Computed values

We ran PBEsol on TiNbCo$_{4}$ (Pmma) and found that its calculated bandgap energy is 0.00 eV.